DFT results

Formula, Symmetry, Functional, R2SCAN gap without the coupling [eV], measured
RbCoC4O4, "C2/c, #15", r²SCAN, 4.20, -
Cs2Hg3Cl8, "C2/m, #12", r²SCAN, 3.36, -
GaPH4Cl4, "I41/a, #88", r²SCAN, 5.03, -
ilmenite-type ZnTiO3, R-3, r²SCAN, 3.48, band gap = 3.1 eV
Na5InO4, "Pbca, #61", r²SCAN, 2.29, -
CaAl2SiO6, "P1, #1", r²SCAN, 5.59, -
CaP4, "P21/c, #14", r²SCAN, 0.59, -
CaSe, "R3m, #160", r²SCAN, 2.61, "CaSe (NaCl structure, Fm-3m): band gap = 3.85 eV (2 K, indirect, X-Gamma)"
C14H14CdCl2N2O4, "P-1, #2", r²SCAN, 3.15, -
Li2TcGaH6, "Cm, #8", r²SCAN, 2.51, -
Sr2PbBiP, "P21/m, #11", r²SCAN, 0.32, -
BaMgCdCl6, "P-31c, #163", r²SCAN, 5.13, -